DFT results

cubic CsYSe<sub>2</sub>O<sub>6</sub> [Pa-3]
functional: DFT-r2SCAN
density: 4.55 g/cm³
energy above competing phases: -30 meV/atom
cohesive energy: 4.62 eV/atom

orthorhombic AlCo<sub>5</sub>Sc<sub>12</sub> [Immm]
functional: DFT-r2SCAN
density: 4.14 g/cm³
energy above competing phases: 17 meV/atom
cohesive energy: 4.41 eV/atom
states at Fermi level: 0.74 per eV per atom

SrAl2S4 [Cccm]
functional: r2SCAN+rVV10
density: 2.75 g/cm³
energy above competing phases: 10 meV/atom
cohesive energy: 4.80 eV/atom

orthorhombic Sc<sub>4</sub>P<sub>3</sub>Se [Cmmm]
functional: DFT-r2SCAN
density: 3.81 g/cm³
energy above competing phases: 8 meV/atom
cohesive energy: 5.39 eV/atom
states at Fermi level: 0.22 per eV per atom

CsAu3Te3 [Pm-3n]
functional: r2SCAN+rVV10
density: 8.14 g/cm³
energy above competing phases: 56 meV/atom
cohesive energy: 3.12 eV/atom
states at Fermi level: 0.58 per eV per atom

orthorhombic GaZnBa<sub>3</sub> [Cmcm]
functional: rev-vdW-DF2
density: 4.79 g/cm³
energy above competing phases: -2 meV/atom
states at Fermi level: 0.66 per eV per atom

tetragonal CdAs<sub>2</sub> [I4<sub>1</sub>22]
functional: DFT-r2SCAN
density: 5.71 g/cm³
energy above competing phases: -31 meV/atom
cohesive energy: 2.42 eV/atom
experiment: density = 5.64 g/cm³ (tetragonal)

cubic Cd<sub>4</sub>OS<sub>3</sub> [P-43m]
functional: DFT-r2SCAN
density: 5.13 g/cm³
energy above competing phases: 68 meV/atom
cohesive energy: 2.85 eV/atom